Calculations on Al1 Cu5 Sc2 (space group R-3m, #166) with r2SCAN yield a net magnetic moment μ of 0.0 Bohr magnetons per atom.
With PBE, we obtain for Ag3 Cl1 Cs2 Se2 (space group R-3m, #166) an average volume per atom of 39 Å³ per atom.
With r2SCAN, we obtain for Al3 Co5 W2 (space group R-3m, #166) a formation energy from the elements of -0.3 eV atom⁻¹.
Calculations on O2 Ti1 (space group Imma, #74) with r2SCAN yield a net magnetic moment μ of 0.0 Bohr magnetons per atom.
With r2SCAN+U, we obtain for SrCrSiO4 (space group C2/c) a maximum local moment m_max of 3.02 μB, a μ_0M_s of 0.00 T and an energy advantage of parallel spin alignment over the best alternative arrangement of -13 meV per magnetic atom.
Calculations on the (001) surface of Ba1 Lu1 O6 Sr1 Ta1 (space group I-4, #82) (against: Si) with HSE06, with the vacuum from r2SCAN yield an IP_HSE06 of 5.66 eV and an E_vac − EC (HSE06) of 0.33 eV.
With r2SCAN, we obtain for Cu1 Na1 Te1 (space group P4/nmm, #129) a calculated energy band gap of 1.2 eV.
Calculations on Co1 H7 K2 (space group P3m1, #156) with r2SCAN yield an average volume per atom of 12 Å³ per atom.